First-principles data

formula & symmetry & system & theory & remark & result & observed \\
\hline
tetragonal Au$_2$Mg$_2$Ba & I4/mmm & - & r²SCAN & - & mean density of states in a window of roughly ±0.4 eV centred on E$_F$ 0.480 states/eV per atom & - \\
orthorhombic Al$_2$Zr$_5$Sb & Fmmm & - & LDA & - & mean density of states in a window of roughly ±0.4 eV centred on E$_F$ 1.160 states/eV per atom & - \\
tetragonal Mn$_2$WSi & P4/mmm & $\mathrm{Al_{Si}}$ center, 1 out of 8 & PET-OMat-S (machine-learned potential) & - & substitution energy E$_{sub}$ 0.10 eV & - \\
monoclinic Nb$_3$B$_4$ & C2/m & $\mathrm{Cd_{Nb}}$ center (7-fold site), 1 out of 15 & r²SCAN & - & substitution energy E$_{sub}$ 3.92 eV & - \\
L12 GaFe$_3$ & - & $\mathrm{Ru_{Fe}}$ center, 1 out of 24 & PBEsol & - & unit-cell parameter a 3.611 Å; average nearest-neighbor distance at the 12-coordinate dopant site 2.586 Å; volume change per atom 1.072 % & - \\
Ag$_3$Pd$_4$ & - & (101)-oriented film, approximately 8 Å thick, {771} in cubic notation, with gold replacing the outermost silver & PBEsol & - & ⟨d$_{NN}$⟩ 2.695 Å; vertical distance between the top and bottom atoms 7.487 Å; distance from a substituted site to the nearest host atom in the film 2.736 Å & - \\
K3Na3AsP2H3 & R3 & - & r²SCAN & - & B$_0$ 19 GPa & - \\
beta1-Cu3Al & Fm-3m & Ga substituting for Al, 1 in 8 & r2SCAN+SOC & - & substitution energy E$_{sub}$ 0.40 eV & - \\
triclinic Cd$_2$MgSe$_3$ & P1 & $\mathrm{Cl_{Se}}$ center (site 1 of 6), 1 out of 12 & HSE06 & doubtful: it includes the strain energy of another functional's geometry & substitution energy E$_{sub}$ 0.96 eV & - \\
cubic MoC & Fm-3m & - & r²SCAN & - & unit-cell parameter a 4.365 Å; density 8.623 g cm⁻³; ⟨d$_{NN}$⟩ 2.182 Å; mean nearest-neighbour (NN) distance of molybdenum for a coordination number of 6 2.182 Å & a = 4.282 Å (NaCl type), density = 9.15 g/cm³ (fcc) \\
tetragonal In$_2$CuPSe$_2$ & I-4m2 & $\mathrm{Cd_{Cu}}$ center, 1 out of 5 & PET-OMAD-S+D3(BJ) (machine-learned potential) & - & substitution energy E$_{sub}$ -0.32 eV & - \\
tetragonal Ga$_2$InTe$_4$(101) surface & I-42m & 16.3 Å thick & vdW-DF3-opt1 & - & work function 5.22 eV & - \\
scheelite SrWO4 & I41/a & (101) surface, 14.8 Å film & HSE06 & - & electron affinity χ 0.84 eV & - \\
tetragonal Ti$_2$ZrHfAs$_2$(100) surface & I4mm & 5.6 Å thick & HSE06 & - & mean density of states in a window of roughly ±0.2 eV centred on E$_F$ 0.751 states/eV per atom & - \\
Ba2 Lu1 O6 W1 & Fm-3m & yttrium substituting for lutetium, substituted fraction x = 1/4 & MS-B86bl & - & mean density of states in a window of roughly ±0.4 eV centred on E$_F$ 0.307 states/eV per atom & - \\
monoclinic Nb$_2$PtS$_4$Se$_2$ & C2/m & neutral $\mathrm{V_{Nb}}$ center, 27-atom supercell, referenced to the pure elements & r²SCAN & doubtful: it includes the strain energy of another functional's geometry & E$_{form}$ 6.56 eV & - \\
orthorhombic Pt$_5$Ta(010) surface & Cmmm & 11.8 Å thick & HSE12 & - & work function 4.84 eV & - \\
MgNb2Ir3 & P4/mmm & (101) surface, 11.3 Å film & PBEsol & - & specific surface energy 2.64 J m-2 & - \\
Cu$_2$SrAs$_2$ & - & (100)-oriented film, slab thickness of about 11 Å, indexed in the ordered cell, Cu atoms nearest the surface replaced with Ni & TASK & - & mean density of states in a window of roughly ±0.2 eV centred on E$_F$ 0.446 states/eV per atom & - \\
Cd2TaNbO7 & Cm & - & mTASK & - & computed electronic band gap 4.72 eV & - \\
orthorhombic Al$_9$NbTi$_2$(001) surface & Immm & 17.2 Å thick & HSE12s & - & mean density of states in a window of roughly ±0.2 eV centred on E$_F$ 0.380 states/eV per atom & - \\
monoclinic Al$_2$GaInB$_2$Sb$_6$ & C2 & - & PET-OMAD-S (machine-learned potential) & - & aggregate compressional wave velocity V$_P$ 4.290 km/s; aggregate shear-wave velocity V$_S$ 2.317 km/s; θ$_D$ from elastic constants 260.9 K & - \\
TlCoB2O6 & R-3 & - & r²SCAN & - & unit-cell parameter a 4.692 Å; c-axis lattice parameter 15.02 Å & - \\
tetragonal IrNb$_8$(100) surface & I4/mmm & 19.4 Å thick & vdW-DF2 & doubtful: it includes the strain energy of another functional's geometry & specific surface energy 2.49 J m-2 & - \\